First-principles data

At the GW (G0W0 from r2SCAN) level, a (100)-oriented surface of AlBaSiF (P4/nmm) (4.2 Å thick layer) shows a computed band gap of 2.09 eV. According to r2SCAN+D4, neutral Sb on the In site (Sb_In) in a sheet of InSbSe3 (supercell of 35 atoms) (remark: doubtful) has an electron affinity of 4.36 eV. According to optB86b-vdW, SnIn2CaTe4 (P2/m) has a density of states within about 0.4 eV of the Fermi level of 0.455 states/eV per atom. According to DFT (LDA), substitutional Cl on the Se site (Cl_Se) in SnSSe (P63mc) (25% Cl-doped) (remark: doubtful) has a net spin moment of the cell of 0.002 μB and a largest spin moment on one atom of 0.000 μB. At the hybrid DFT (HSE06) level, a (100)-oriented surface of NiPt2Ta (Pmmn) (11.0 Å thick layer) shows a density of states within about 0.2 eV of the Fermi level of 0.303 states/eV per atom. According to DFT (r2SCAN), ordered Cd0.25Zn0.75Se0.25Te0.75 (Cm) has a hole mass (harmonic mean over directions) of 0.239 m_e. At the r2SCAN+rVV10 level, TiNb2Ba3O9 (P-3m1) shows a density of states within about 0.4 eV of the Fermi level of 0.245 states/eV per atom. According to WC, a (110)-oriented surface of SnWV (I4/mmm) (8.9 Å thick layer) (remark: doubtful) has a work function of 4.53 eV. According to DFT-PBEsol, a neutral vacancy on the Sr sublattice (V_Sr) in Fe3RuSr4O12 (P4/mmm) (supercell of 40 atoms) (remark: doubtful) has a density of states within about 0.4 eV of the Fermi level of 0.325 states/eV per atom, a spin polarisation near the Fermi level of 9.93 %, a net spin moment of the cell of 17.73 μB and a largest spin moment on one atom of 3.006 μB. According to rev-vdW-DF2, substitutional Au on the Ag site (Au_Ag) in HgAg2Se2 (P-1) (sublattice concentration 1/14) (remark: doubtful: it includes the strain energy of another functional's geometry) has a substitution energy of 0.06 eV. At the DFT-PBEsol level, ordered CsBa0.5Sr0.5TeF (P4mm) shows a density of 5.162 g/cm³, a mean distance to the nearest neighbour of 3.061 Å, a lattice constant a of 4.871 Å, a lattice constant c of 10.63 Å, a mean distance from Ba to its 4 nearest neighbours of 2.674 Å and a mean distance from Sr to its 4 nearest neighbours of 2.589 Å. At the hybrid DFT (HSE06) level, ordered YTe0.5S0.5 (R3m) shows a computed band gap of 0.00 eV.